Calculated properties

DFT-PBEsol gives C substituting for N (next to 1 Ti and 5 Zr) in Zr3TiN4 [P4/mmm] (1 in 16) a substitution energy of 1.9 eV.

DFT-PBE predicts that HfZr3O8 [I-42m] has a V/N of 12 Å³/atom.

GFN1-xTB (tight binding) gives a V_Si⁰ center (site 1 of 4) in Ge11Si4C [Pm] (supercell of 32 atoms) a N(E) within ~0.4 eV of EF of 0.297 states/eV per atom.

DFT-PBE predicts that a neutral As interstitial in GaAl4P3As2 [Cm] (30-atom cell) (remark: doubtful: the moment doesn't fit the electron count, so bands are partly filled on this k-mesh) has a net magnetic moment of the simulation cell (spin only) of 0.666 μB and a maximum spin magnetic moment on a single atom of 0.115 μB.

DFT (LDA) predicts that Pb3S2Se [P-3m1] has an enthalpy of formation of -0.6 eV/atom.

DFT (LDA) gives the (110) surface of WGeSi [I4mm] (9.2 Å film) (remark: doubtful: it includes the strain energy of another functional's geometry) a surface energy of 2.3 J/m^2.

DFT-PBEsol gives the (001) surface of InGaBi2 [P-4m2] (14.3 Å film) an E_vac − EF of 4.4 eV.

In the lab, bulk Si (Fd-3m) shows a smallest direct gap of 3.4 eV (298 K, at Γ). DFT-HSE06 gives the (0001) face of hexagonal diamond elemental silicon (12.7 Å thick hydrogen-passivated film) a theoretical Eg (direct) of 1.982 eV.

BLYP predicts that an As_Se center in a sheet of MoSe2 (molybdenum(IV) selenide) (site fraction 1/24) (remark: doubtful) has an E_vac − EF of 5.2 eV.

DFT-PBE gives the (110) face of AlWAs [I4mm] (7.0 Å thick film) (remark: doubtful: it includes the strain energy of another functional's geometry) a surface energy of 1.7 J/m^2.

DFT (LDA) gives a V_N⁰ center (next to 3 Si) in Ge3Si3N8 [P-6] (supercell of 28 atoms) (remark: doubtful) a net magnetic moment of the simulation cell (spin only) of 0.407 μB and a maximum spin magnetic moment on a single atom of 0.019 μB.

DFT-PBEsol predicts that the (010) surface of CSi7 [Cm] (5.4 Å film) has a surface energy of 1.2 J/m^2.

PBE+D3(BJ) gives the (100) face of GeSiN2O [P21] (19.2 Å thick film) (remark: doubtful: it includes the strain energy of another functional's geometry) a surface energy of 1.8 J/m^2.

MACE-MPA-0+D3(BJ) (machine-learned potential) predicts that a V_S⁰ center in Mg2SrCS [P3m1] (30 atoms per supercell, pure elements as reference) has a formation enthalpy of 4.4 eV.

DFT-PBE predicts that a V_Bi⁰ center in a sheet of BiSbSe3 (supercell of 20 atoms) has an out-of-plane distance between the outermost atoms of 6.959 Å, a mean outward relaxation of the nearest neighbours around the defect of 0.052 Å and a maximum host-atom displacement Δr_max of 0.269 Å.

DFT-r2SCAN predicts that the (010) face of Cd4S2SeTe [Cm] (10.7 Å thick film) has an E_vac − E_VBM of 5.9 eV.

DFT (LDA) predicts that a 2D slab of CdI2-type hafnium disulphide (3L) has an electron affinity χ of 5.5 eV.

RPBE gives the (11-20) surface of BeGeAs2 [R3m] (5.7 Å film) a N(E) within ~0.2 eV of EF of 0.240 states/eV per atom.

DFT-PBE gives a N_O center in ZrLi8O6 [R-3] (16.7% N substitution) a net magnetic moment of the simulation cell (spin only) of 1 μB and a maximum spin magnetic moment on a single atom of 0.876 μB.

vdW-DF-C09 predicts that the (100) face of AlFeF5 [Immm] (3.6 Å thick film) has a maximum spin magnetic moment on a single atom of 3.655 μB.

vdW-DF-cx gives Sn5Li2 [P4/mbm] a N(E) within ~0.4 eV of EF of 0.343 states/eV per atom.

DFT-PBEsol gives PbHfBa2O6 [P4/mmm] a mean high-frequency relative permittivity of 5.309.

Experimentally, SnO (P4/nmm) has a formation enthalpy of -280.7 kJ/mol (298 K). r2SCAN+rVV10 predicts that romarchite (stannous oxide) (remark: doubtful: it includes the strain energy of another functional's geometry) has an enthalpy of formation of -1.5 eV/atom.

DFT (LDA) gives the (0001) face of hexagonal diamond (carbon) (10.4 Å thick hydrogen-passivated film) an E_vac − E_VBM of 3.5 eV.